First-principles data

r²SCAN run on MgPdAu6 in Fmmm finished: absorption of a small sphere in water (400 to 700 nm) = 26 μm²/μm³, absorption of a small sphere in water (700 to 1350 nm) = 3.3 μm²/μm³